With r2SCAN+rVV10, we obtain for the band of the symmetric C-H stretch of CH3 bonded to N (3 modes per cell) at the reacting site after the step O-H* + Hf(NEtMe)4 → O-Hf(NEtMe)3* + HNEtMe on a-SiO₂ with 4.1 surface OH sites per nm² (cell covering 1.5 square nanometres) (remark: one small patch, and a learned potential made the glass; the product may have lower forms) a mean internuclear distance r of the bonds taking part in the stretch of 1.099 Å and an interatomic force constant along the bond axis, from the Cartesian Hessian of 28.0 eV/Å².
With PBEsol, we obtain for the band of the Si-H stretch of SiH bonded to three Si (one mode per cell) at the reacting site before the step H* + Cl* → HCl(g) (at neighbouring atoms of two dimers in one row (Si-H and Ge-Cl)) on (2×1)-reconstructed Si(001) with all other surface sites left bare (cell covering 2.4 square nanometres) a mean internuclear distance r of the bonds taking part in the stretch of 1.504 Å.
With rev-vdW-DF2, we obtain for the band of the antisymmetric N-H stretch of hydrogen-bonded NH2 bonded to Si (the higher in wavenumber of 2 such; one mode per cell) at the reacting site after the step N-MoF5* + N2H4 → N-MoF4(NHNH2)* + HF (earlier: MoF6 binds at N-H and loses F as HF; one surface proton had also moved) on β-Si3N4(0001) with 6.0 NH2 and 6.0 NH per nm² (1.5 nm² cell) (remark: the product may have lower forms) a mean internuclear distance r of the bonds taking part in the stretch of 1.015 Å.
With rev-vdW-DF2, we obtain for the band of the N-H stretch of NH bonded to N and two Ru (one mode per cell) at the reacting site after the step N2H4 → NHNH2* + H* (N2H4 dissociates at a bond to H) on uncovered (0001) face of ruthenium (cell covering 1.0 square nanometres) (remark: the product may have lower forms) a mean internuclear distance r of the bonds taking part in the stretch of 1.029 Å.
Calculations on the band of the symmetric C-H stretch of CH3 bonded to N (5 modes per cell) at the reacting site after the step N-H* + Hf(NMe2)4 → N-Hf(NMe2)3* + HNMe2 on (NH₂ + H)/AlN(10-10) at full coverage (one NH₂ atop each surface Al, one H atop each surface N) (cell covering 0.9 square nanometres) with rev-vdW-DF2 (remark: the product may have lower forms) yield a mean internuclear distance r of the bonds taking part in the stretch of 1.114 Å.
With PBEsol, we obtain for the band of the antisymmetric Hf-O stretch of O bonded to three Hf (mixed with the skeletal bend at Hf bonded to seven O; the 3rd highest in wavenumber of 3 such; one mode per cell) at the reacting site after the step O-H* + HfCl4 → O-HfCl3* + HCl on hydroxylated monoclinic HfO2(001), with 7.6 bridging OH per nm² (1.1 nm² cell) (remark: the product may have lower forms) a mean internuclear distance r of the bonds taking part in the stretch of 2.090 Å.
Calculations on the band of the O-H stretch of hydrogen-bonded OH bonded to Ge (one mode per cell) at the reacting site after the step O-H* + Hf(NMe2)4 → O-Hf(NMe2)3* + HNMe2 on germanium (100)-(2×1) surface with one OH group and one hydrogen atom per dimer and the groups lined up on one side of the row (cell covering 1.3 square nanometres) with r2SCAN+rVV10 (remark: the product may have lower forms) yield a mean internuclear distance r of the bonds taking part in the stretch of 0.994 Å, an interatomic force constant along the bond axis, from the Cartesian Hessian of 35.1 eV/Å² and a d_HB(H···N) of 1.83 Å.
With r2SCAN+rVV10, we obtain for the band of the O-H stretch of hydrogen-bonded OH bonded to two Al (one mode per cell) at the reacting site before the step O-H* + SiMe3(NMe2) → O-SiMe3* + HNMe2 on hydroxylated α-Al₂O₃(0001) surface with 15.3 bridging OH groups per nm² (cell covering 1.4 square nanometres) a mean internuclear distance r of the bonds taking part in the stretch of 0.973 Å, an interatomic force constant along the bond axis, from the Cartesian Hessian of 43.7 eV/Å² and a d_HB(H···O) of 2.08 Å.